First-principles data

crystal & symmetry & system & theory & remark & surface energy γ [J/m²] \\
\hline
PtAu(100) & Cmmm & film 5.6 angstroms in thickness & vdW-DF3-opt1 & doubtful: it includes the strain energy of another functional's geometry & 2.14 \\